First-principles data

Within PBEsol, rhombohedral MgSiCSe (space group R3m, no. 160) (keeping the MgGeCSe lattice) (remark: doubtful) is found to have a mean distance from the Si site to its first shell of neighbours of 1.713 Å.

monoclinic Si₄N₄SO (space group Cm, no. 8) was studied in PBE, where its mean distance from the Si site to its first shell of neighbours equals 1.732 Å.